{"compound": "(010)-oriented Ba₃NiZn₂ surface", "space_group": "Cmcm", "system": "non-spin-polarized", "method": "r2SCAN meta-GGA", "work function [eV]": 2.3}
{"compound": "(110)-oriented Mg₂RhAgSb₂ surface", "space_group": "I-42d", "method": "r2SCAN meta-GGA", "remark": "on (110), next to Rh", "energy of H2's fragments side by side in r2SCAN [eV]": -0.52}
{"compound": "(001)-oriented KPdVO₄ surface", "space_group": "C2/m", "method": "r²SCAN+rVV10", "remark": "may be polar", "surface energy [J/m²]": 0.9}
{"compound": "Ba₃SiTe₅", "space_group": "P4/ncc", "method": "HSE06 hybrid DFT", "computed least direct gap [eV]": 1.41}
{"compound": "(10-10)-oriented Hf₂Sn surface", "space_group": "P6₃/mmc", "method": "r2SCAN meta-GGA", "work function [eV]": 3.8}
{"compound": "Rb₃CuO₂", "space_group": "P4₁2₁2", "method": "HSE06 hybrid DFT", "computed band gap [eV]": 3.1}
{"compound": "CuScTi₁₁O₂₄", "space_group": "P-1", "method": "r²SCAN+U", "shear modulus [GPa]": 60, "Young's modulus [GPa]": 162}
{"compound": "Pb₃UO₆", "space_group": "C2/c", "method": "DFT (PBEsol)", "computed band gap [eV]": 1.8}
{"compound": "Se₄O₇", "space_group": "P2₁", "method": "G0W0 with the Bethe-Salpeter equation (from r²SCAN)", "energy of the lowest direct exciton by G0W0 and the Bethe-Salpeter equation [eV]": 3.01, "computed binding energy of the exciton that the optical gap counts [eV]": 1.07}
{"compound": "FrRb11(OCN)12", "space_group": "C2", "method": "r²SCANh", "formation energy [eV per atom]": -1.1}
{"compound": "Zn2TaN3", "space_group": "Cmc21", "method": "the study of doping limits (r²SCAN+rVV10, against HSE06's band edges)", "p-type doping limit above the valence-band top [eV]": 1.22, "n-type doping limit below the conduction-band bottom [eV]": 0.29, "higher doping limit [eV]": 1.22}
{"compound": "orthorhombic ZnSiN2", "space_group": "Pna21", "method": "TASK", "computed band gap [eV]": 4.6}
{"compound": "Ga₂SiO₄F₂", "space_group": "Pnma", "method": "r2SCAN meta-GGA", "formation energy [eV per atom]": -2.7}
{"compound": "(010)-oriented CsGaTe₂ surface", "space_group": "C2/c", "method": "r2SCAN meta-GGA", "surface energy [J/m²]": 0.1}
{"compound": "KSr₂ScCu₂Zn₂", "space_group": "P-6m2", "method": "r²SCAN+rVV10", "formation energy [eV per atom]": -0.2}
{"compound": "Ca₅YGe₃", "space_group": "Pnma", "method": "r2SCAN meta-GGA", "bulk modulus [GPa]": 41}